Computed values

compound & space group & system & functional & remark & result \\
\hline
monoclinic zirconium oxide & P2_1/c & substitutional beryllium on the zirconium site, spin-polarized, total moment 0 μB at charge state 0 and 1 μB at charge state -1, not the lowest-energy structure but a metastable one at charge state 0 & r²SCAN & it has rearranged away from the named sites; the same atoms are lower as another defect; one charge is never the lowest (negative U); such values missed their lab check & effective phonon energy ħΩ in charge state 0, along the 0/-1 configuration coordinate 55 meV; effective phonon energy ħΩ in charge state -1, along the 0/-1 configuration coordinate 34 meV \\
rutile titania & P4_2/mnm & substitutional cobalt on the titanium site, net magnetization 2 μB (q = +1), 1 μB (q = 0) & r²SCAN & one charge is never the lowest (negative U); the same atoms are lower as another defect; one charge would lose its carrier to a band; depends on the cell's size; such values missed their lab check & effective phonon energy ħΩ in charge state +1, along the +1/0 configuration coordinate 23 meV; Franck–Condon shift dFC in charge state 0, from the geometry of charge state +1 0.62 eV; Huang–Rhys factor in charge state 0, starting from the geometry of charge state +1 19; effective phonon energy ħΩ in charge state 0, along the +1/0 configuration coordinate 22 meV; FWHM at 0 K of the luminescence from electron capture by a centre of charge +1 0.42 eV \\
quartz (silicon dioxide) & P3_221 & aluminum–germanium complex (Al_Si–Ge_Si), net magnetization 1 μB (q = 0), 0 μB (q = -1) & r²SCAN & such values missed their lab check & effective phonon energy ħΩ in charge state 0, along the 0/-1 configuration coordinate 33 meV; Franck–Condon shift dFC in charge state -1, from the geometry of charge state 0 0.66 eV; Huang–Rhys factor in charge state -1, starting from the geometry of charge state 0 11; effective phonon energy ħΩ in charge state -1, along the 0/-1 configuration coordinate 40 meV; FWHM at 0 K of the luminescence from electron capture by a centre of charge 0 0.56 eV \\
α-Al2O3 & R-3c & Li on Al's site, net spin 2 μB at charge +2 and 1 μB at charge +1 & HISS & such values missed their lab check & effective phonon energy ħΩ in charge state +2, along the +2/+1 configuration coordinate 60 meV; Franck–Condon shift dFC in charge state +1, from the geometry of charge state +2 1.74 eV; Huang–Rhys factor in charge state +1, starting from the geometry of charge state +2 24; effective phonon energy ħΩ in charge state +1, along the +2/+1 configuration coordinate 67 meV; FWHM at 0 K of the luminescence from electron capture by a centre of charge +2 0.85 eV \\